With r²SCAN+rVV10, we obtain for a surface Si atom (bonded to 4 Si; 2.0 Å below the adsorbate-free surface's top heavy atom; one of 2 alike) beside reacted BCl3 (split into BCl2 (on Si) and Cl (on Si)) on adsorbate-free Si(111) (2×2) surface with adatoms and rest atoms (adsorbed at an areal density of 0.65/nm²) (remark: the real surface's full reconstruction is left out; other products may be lower) a minimum bond distance r_min(Si–Si) of 2.32 Å and a longest Si-Si bond distance of 2.40 Å.
Calculations on a surface Si atom (bonded to 2 Si and 3 Ti, and to N of the adsorbate; 0.1 Å below the adsorbate-free surface's top heavy atom) beside intact adsorbed NH on bare C54-phase TiSi2(001) (adsorbed at an areal density of 0.64/nm²) with r²SCAN+rVV10 (remark: the thin slab distorts; the surface is metastable, as it has a lower form) yield a minimum bond distance r_min(Si–Si) of 2.43 Å, a longest Si-Si bond distance of 2.45 Å, a shortest Si–Ti bond length of 2.54 Å, a d_max(Si–Ti) of 2.65 Å and a d(Si–N_ads) of 1.84 Å.